Simulation summary

1. NbN in No. 187, vacancy-mediated migration of Cr, occupying the Nb lattice site, associated with a missing Nb atom: r²SCAN Bader charge of Cr in the lowest-energy configuration 1.17 e, magnetic moment of Cr in the lowest-energy state 2.45 Bohr magnetons, defect relaxation volume in the ground state -7.3 Å3, shortest Cr-N distance in the lowest-energy state 2.14 Å, shortest Cr-Nb distance in the lowest-energy state 2.71 Å